* Si4GeC3 [Cm]: PBEsol heat of formation 0.2 eV atom⁻¹
* orthorhombic Ag1 Cu1 O4 [Imma, orthorhombic]: PBE+D3(BJ) (remark: doubtful: it includes the strain energy of another functional's geometry) heat of formation 0.3 eV atom⁻¹
* cubic C1 Ca6 O2 Si1 [Fm-3m, cubic]: PBE heat of formation -1.1 eV atom⁻¹
* monoclinic Hg1 Mg3 O6 Zn2 [C2, monoclinic]: MACE-MPA-0 (machine-learned potential) heat of formation -1.9 eV atom⁻¹
* orthorhombic Nb1 O8 Ta1 V2 [Pmm2, orthorhombic]: PBEsol heat of formation -2.5 eV atom⁻¹
* Si4C2SnGe [Pm]: r2SCAN heat of formation 0.3 eV atom⁻¹
* Te5Se [P1]: PBEsol heat of formation 0.0 eV atom⁻¹
* trigonal Ge2 Sc2 Se5 [P-3m1, trigonal]: LDA (remark: doubtful: it includes the strain energy of another functional's geometry) heat of formation -1.0 eV atom⁻¹
* trigonal C1 Ge3 [P3m1, trigonal]: PBE heat of formation 0.6 eV atom⁻¹
* orthorhombic Cd2 S1 Te1 [Pmn2<sub>1</sub>, orthorhombic]: LDA heat of formation -0.5 eV atom⁻¹
* cubic Al1 F12 Y3 [Im-3m, cubic]: SevenNet-l3i5 (machine-learned potential) heat of formation -3.9 eV atom⁻¹
* Fe4Ni3PdB8 [Cm]: r2SCAN heat of formation -0.1 eV atom⁻¹
* orthorhombic Mo1 Se1 Te1 [Pmn2<sub>1</sub>, orthorhombic], nanosheet, 1L: r2SCAN+rVV10 (remark: doubtful: it includes the strain energy of another functional's geometry) heat of formation -0.4 eV atom⁻¹
* TaVMo8Ge3Si3 [C2]: PBE heat of formation -0.3 eV atom⁻¹
* tungstenite (tungsten(IV) sulfide) [P6<sub>3</sub>/mmc, hexagonal], nanosheet, 1L: LDA heat of formation -1.0 eV atom⁻¹
* C54 titanium digermanide [Fddd, orthorhombic]: LDA (remark: doubtful: it includes the strain energy of another functional's geometry) heat of formation -0.5 eV atom⁻¹
* tetragonal Bi1 Na1 [P4/mmm, tetragonal]: PBEsol heat of formation -0.3 eV atom⁻¹; vs experimental value: formation enthalpy = -0.338 eV/atom (298 K)
* hexagonal Hf3 Mg2 O8 [P6<sub>3</sub>mc, hexagonal]: PBEsol heat of formation -3.3 eV atom⁻¹
* tetragonal Ge5 Si4 Sn1 [I-4, tetragonal]: PBE (remark: doubtful: it includes the strain energy of another functional's geometry) heat of formation 0.1 eV atom⁻¹
* trigonal C3 Nb2 Ta1 [P-3m1, trigonal]: PET-OMat-S (machine-learned potential) heat of formation -0.6 eV atom⁻¹
* orthorhombic Ge4 Ta1 W1 [Cmmm, orthorhombic]: WC (remark: doubtful: it includes the strain energy of another functional's geometry) heat of formation -0.1 eV atom⁻¹
* monoclinic Ge2 Si1 Sn1 [Pm, monoclinic]: r2SCAN+SOC (remark: doubtful: it includes the strain energy of another functional's geometry) heat of formation 0.1 eV atom⁻¹
* monoclinic Mg1 O6 Sn5 [Pm, monoclinic]: PBE+D3(BJ) heat of formation -1.5 eV atom⁻¹
* cubic Bi1 Co1 Ti1 [F-43m, cubic]: LAK (remark: doubtful: it includes the strain energy of another functional's geometry) heat of formation 0.0 eV atom⁻¹